DFT results

Task: estimate the optB86b-vdW result for a nanosheet of monoclinic Hf₂TiS₆ in C2/m, no. 12 (thickness 1 layer).
Answer: ionization potential 6.26 eV